{"formula": "m-hafnium(IV) oxide", "case": "V(O)-S(O) associate, first O site 3-coordinate by Hf, mean 2.08 Å, second O site 3-coordinate by Hf, mean 2.08 Å, spin-only moments 0 μB (charge +2) and 1 μB (charge +1), charge +1 in a higher-lying local minimum", "xc": "DFT-r2SCAN", "remark": "it has rearranged away from the named sites; the host also self-traps holes; such values missed their lab check", "emission width at 0 K (hole capture at charge +1) [eV]": 0.48}
{"formula": "antiferrodistortive strontium titanium trioxide", "case": "point defect Rh(Ti), charge +1, spin 1, about C1 symmetry, nucleus: O with 1 Ti at 1.93 Å, 1 Rh at 1.99 Å and 2 Sr at 2.67 to 2.70 Å, 1.99 Å from the atom with the most spin", "xc": "r2SCAN on HSE06 geometries", "remark": "some of the distortion may be the host's own; in a test radical the isotropic part was over 25% off the all-electron value", "isotropic ¹⁷O hyperfine coupling a [MHz]": -1.21, "axial ¹⁷O hyperfine coupling b (A∥ = a + 2b) [MHz]": -2.71}
{"formula": "CaF2 (calcium difluoride)", "sg": "Fm-3m", "case": "Na(Ca)-Na(Ca) associate, most favourable atomic arrangement for each defect charge", "xc": "DFT-HSE06", "remark": "the spin is unsure; the supercell may bias an open shell's anisotropy; not checked against measurements", "lowest principal value of the elastic dipole (positive if it expands the crystal) (charge +1, Fermi level at the valence band top) [eV]": -3.2, "middle principal value of the elastic dipole (positive if it expands the crystal) (charge +1, Fermi level at the valence band top) [eV]": 7.3, "highest principal value of the elastic dipole (positive if it expands the crystal) (charge +1, Fermi level at the valence band top) [eV]": 9.4}
{"formula": "upward diffusion of subsurface oxygen at the Al/Rh-terminated (110) facet of RhAl", "case": "areal density 1.3 O atoms/nm², from the strongest binding site no more than 2.15 Å below the surface to the strongest one on it", "xc": "rev-vdW-DF2", "remark": "not checked against measurements", "overall barrier (without zero-point energy) [eV]": 0.06, "zero-point correction to the barrier [eV]": -0.01, "rate prefactor (300 °C) [s⁻¹]": 2.7e+12}
{"formula": "Ga-Zn-O in the amorphous phase (Ga:Zn at. ratio 1:2)", "case": "Ga atom (neighbours O at 1.79, 1.82 and 1.86 Å; H at 1.68 Å; nearest metal Zn at 3.17 Å; 1.68 Å from the defect) at an O vacancy holding one H (charge +1; as H on metal; the missing O was bonded to 1 Ga and 2 Zn; nearest metals Ga at 1.8 Å, Zn at 1.9 Å, Zn at 2.4 Å, Zn at 3.3 Å and Zn at 3.4 Å)", "xc": "DFT-r2SCAN", "remark": "not checked against measurements; a learned potential made the glass; without the cell's charged background, about 0.2 eV higher per unit of positive charge; with the core hole its sign may differ", "initial-state Ga 1s binding-energy shift (relative to its element's mean in the defect-free film) [eV]": 0.04, "initial-state Ga 1s binding-energy shift (relative to the same atom without the defect) [eV]": 0.81}
{"formula": "bare molybdenum (110) substrate", "case": "band of the symmetric W-F stretch of F bonded to Mo and W (one mode per cell) at the reacting site before the step WF4* → WF3* + F* (earlier: WF6 dissociates at its bond to F, then the fragment gives F to the face), simulation cell of 1.1 nm²", "xc": "rev-vdW-DF2", "mean length of the stretching bonds [Å]": 1.977}
{"formula": "H-containing Si vacancy near the interface of Si2N2O on (001) Si", "case": "3.5 Å deep in Si, measured from interface 1", "xc": "DFT-HSE06", "remark": "one site in one model", "net spin moment (charge state -2) [μB]": 1, "length of the H atom's shortest bond, to Si (charge state -2) [Å]": 1.490, "intrinsic atomic orbital (IAO) charge of the H atom (charge state -2) [e]": -0.06, "largest Hirshfeld spin of one atom, on Si (charge state -2) [μB]": 0.29}
{"formula": "decomposition of surface-bound NH3 to surface-bound NH2 and H on Ir(111) with 7.8 coadsorbed CO per nm²", "case": "A = 1.03 nm²", "xc": "rev-vdW-DF2", "remark": "not checked against measurements; the layer rearranges into a higher form than its reference, and a lower one may exist", "reaction energy (each species adsorbed separately) [eV]": 0.38}